## intermetallic ZrNiPtIn [F-43m]
r2SCAN meta-GGA results
In 5s orbital occupancy per atom: 1.2
E_F-referenced center of mass of the occupied In 5s partial DOS: -6.85 eV
In 5p orbital occupancy per atom: 2.5
E_F-referenced center of mass of the occupied In 5p partial DOS: -3.59 eV

## cesium potassium tin chloride (Cs2KSn2Cl7) [I4/mmm]
r2SCAN+rVV10 results
Sn 5p orbital occupancy per atom: 1.4
Cl 3p orbital occupancy per atom: 5.6
DOS-weighted average of E − E_VBM over occupied Cl 3p states: -3.86 eV

## C16H12FIO2S [P-1]
r2SCAN+rVV10 results
C 2p orbital occupancy per atom: 2.7
DOS-weighted average of E − E_VBM over occupied C 2p states: -4.89 eV
H 1s orbital occupancy per atom: 0.6
DOS-weighted average of E − E_VBM over occupied H 1s states: -5.47 eV
O 2p orbital occupancy per atom: 4.4
DOS-weighted average of E − E_VBM over occupied O 2p states: -4.09 eV

## C9H22ClNO6 [P-1]
r2SCAN+rVV10 results
C 2p orbital occupancy per atom: 2.8
DOS-weighted average of E − E_VBM over occupied C 2p states: -4.91 eV
H 1s orbital occupancy per atom: 0.6
DOS-weighted average of E − E_VBM over occupied H 1s states: -5.24 eV
O 2p orbital occupancy per atom: 4.8
DOS-weighted average of E − E_VBM over occupied O 2p states: -3.31 eV

## manganese germanide (Mn3Ge) [I4mm]
r2SCAN meta-GGA results
Mn 3d orbital occupancy per atom: 5.7
E_F-referenced center of mass of the occupied Mn 3d partial DOS: -2.70 eV
Ge 4s orbital occupancy per atom: 1.5
E_F-referenced center of mass of the occupied Ge 4s partial DOS: -9.65 eV
Ge 4p orbital occupancy per atom: 3.5
E_F-referenced center of mass of the occupied Ge 4p partial DOS: -4.00 eV

## intermetallic Sc3Ir2In4 [P-6]
r2SCAN meta-GGA results
In 5p orbital occupancy per atom: 2.4
E_F-referenced center of mass of the occupied In 5p partial DOS: -3.01 eV

## cesium palladium fluoride (Cs3PdF5) [P4/mbm]
r2SCAN meta-GGA results
Cs 5p orbital occupancy per atom: 5.9
DOS-weighted average of E − E_VBM over occupied Cs 5p states: -6.35 eV
Pd 4d orbital occupancy per atom: 8.4
DOS-weighted average of E − E_VBM over occupied Pd 4d states: -1.08 eV
F 2p orbital occupancy per atom: 5.7
DOS-weighted average of E − E_VBM over occupied F 2p states: -2.76 eV

## intermetallic Fe2Rh4Ir3 [C2/m]
r2SCAN meta-GGA results
Fe 3d orbital occupancy per atom: 6.4
E_F-referenced center of mass of the occupied Fe 3d partial DOS: -3.60 eV
Rh 4d orbital occupancy per atom: 8.2
E_F-referenced center of mass of the occupied Rh 4d partial DOS: -3.12 eV
Ir 5d orbital occupancy per atom: 7.9
E_F-referenced center of mass of the occupied Ir 5d partial DOS: -3.57 eV

## yttrium molybdenum nitride (YMoN3) [P21/m]
r2SCAN meta-GGA results
Y 4d orbital occupancy per atom: 1.3
DOS-weighted average of E − E_VBM over occupied Y 4d states: -3.01 eV
Mo 4d orbital occupancy per atom: 3.7
DOS-weighted average of E − E_VBM over occupied Mo 4d states: -4.12 eV
N 2p orbital occupancy per atom: 4.0
DOS-weighted average of E − E_VBM over occupied N 2p states: -2.68 eV

## ScPdCuIn [F-43m]
r2SCAN meta-GGA results
Sc 3d orbital occupancy per atom: 1.8
E_F-referenced center of mass of the occupied Sc 3d partial DOS: -2.26 eV
Pd 4d orbital occupancy per atom: 9.3
E_F-referenced center of mass of the occupied Pd 4d partial DOS: -3.43 eV
Cu 3d orbital occupancy per atom: 9.7
E_F-referenced center of mass of the occupied Cu 3d partial DOS: -3.22 eV

## calcium magnesium zinc germanide (Ca2MgZn4Ge3) [P-4m2]
r2SCAN meta-GGA results
Zn 3d orbital occupancy per atom: 10
E_F-referenced center of mass of the occupied Zn 3d partial DOS: -7.84 eV
Ge 4s orbital occupancy per atom: 1.7
E_F-referenced center of mass of the occupied Ge 4s partial DOS: -8.93 eV
Ge 4p orbital occupancy per atom: 4.2
E_F-referenced center of mass of the occupied Ge 4p partial DOS: -3.01 eV

## Sr2Sn [Fm-3m]
r2SCAN meta-GGA results
Sn 5s orbital occupancy per atom: 1.7
DOS-weighted average of E − E_VBM over occupied Sn 5s states: -6.05 eV
Sn 5p orbital occupancy per atom: 4.6
DOS-weighted average of E − E_VBM over occupied Sn 5p states: -0.56 eV

## C8H12N12 [P21/c]
r2SCAN+rVV10 results
C 2p orbital occupancy per atom: 2.7
DOS-weighted average of E − E_VBM over occupied C 2p states: -4.41 eV
H 1s orbital occupancy per atom: 0.6
DOS-weighted average of E − E_VBM over occupied H 1s states: -4.17 eV
N 2p orbital occupancy per atom: 3.2
DOS-weighted average of E − E_VBM over occupied N 2p states: -4.09 eV

## Zn2MnTe3 [P3m1]
r2SCAN+rVV10 results
Te 5p orbital occupancy per atom: 5.0
DOS-weighted average of E − E_VBM over occupied Te 5p states: -2.48 eV

## nickel manganese telluride (NiMnTe2) [P21/c]
r2SCAN+rVV10 results
Te 5p orbital occupancy per atom: 4.4
E_F-referenced center of mass of the occupied Te 5p partial DOS: -3.41 eV

## SrCeO2Br [Cmc21]
r2SCAN+U results
Br 4p orbital occupancy per atom: 5.6
DOS-weighted average of E − E_VBM over occupied Br 4p states: -4.96 eV

## langasite-type CTAS
r2SCAN meta-GGA results
O 2p orbital occupancy per atom: 5.2
DOS-weighted average of E − E_VBM over occupied O 2p states: -2.18 eV

## intermetallic TaZn2 [P63/mmc]
r2SCAN meta-GGA results
Ta 5d orbital occupancy per atom: 4.6
E_F-referenced center of mass of the occupied Ta 5d partial DOS: -1.51 eV
Zn 3d orbital occupancy per atom: 9.9
E_F-referenced center of mass of the occupied Zn 3d partial DOS: -7.39 eV

## strontium palladium platinum germanide (Sr2Pd3PtGe4) [P-4m2]
r2SCAN meta-GGA results
Pd 4d orbital occupancy per atom: 9.3
E_F-referenced center of mass of the occupied Pd 4d partial DOS: -3.55 eV
Pt 5d orbital occupancy per atom: 9.0
E_F-referenced center of mass of the occupied Pt 5d partial DOS: -3.68 eV
Ge 4s orbital occupancy per atom: 1.5
E_F-referenced center of mass of the occupied Ge 4s partial DOS: -8.72 eV

## C10H9F3N2O [P21]
r2SCAN+rVV10 results
C 2p orbital occupancy per atom: 2.6
DOS-weighted average of E − E_VBM over occupied C 2p states: -5.29 eV
H 1s orbital occupancy per atom: 0.6
DOS-weighted average of E − E_VBM over occupied H 1s states: -6.15 eV
O 2p orbital occupancy per atom: 4.8
DOS-weighted average of E − E_VBM over occupied O 2p states: -4.60 eV

## barium lanthanum niobium nitride (BaLa2NbN4) [Cmcm]
r2SCAN meta-GGA results
Ba 5p orbital occupancy per atom: 5.9
E_F-referenced center of mass of the occupied Ba 5p partial DOS: -14.52 eV
La 5d orbital occupancy per atom: 1.6
E_F-referenced center of mass of the occupied La 5d partial DOS: -3.20 eV
La 4f orbital occupancy per atom: 0.2
E_F-referenced center of mass of the occupied La 4f partial DOS: -3.00 eV

## CaMgGa4 [P-6m2]
r2SCAN meta-GGA results
Ga 4s orbital occupancy per atom: 1.2
E_F-referenced center of mass of the occupied Ga 4s partial DOS: -6.90 eV
Ga 4p orbital occupancy per atom: 2.6
E_F-referenced center of mass of the occupied Ga 4p partial DOS: -3.26 eV

## CaIrGe2Si [I4mm]
r2SCAN meta-GGA results
Ir 5d orbital occupancy per atom: 8.2
E_F-referenced center of mass of the occupied Ir 5d partial DOS: -3.28 eV
Ge 4s orbital occupancy per atom: 1.5
E_F-referenced center of mass of the occupied Ge 4s partial DOS: -8.57 eV
Ge 4p orbital occupancy per atom: 2.8
E_F-referenced center of mass of the occupied Ge 4p partial DOS: -3.74 eV

## potassium beryllium aluminum fluoride (KBe2AlF8) [R-3m]
r2SCAN meta-GGA results
K 3p orbital occupancy per atom: 6.0
DOS-weighted average of E − E_VBM over occupied K 3p states: -9.70 eV
Al 3p orbital occupancy per atom: 0.5
DOS-weighted average of E − E_VBM over occupied Al 3p states: -4.40 eV
F 2p orbital occupancy per atom: 5.7
DOS-weighted average of E − E_VBM over occupied F 2p states: -2.19 eV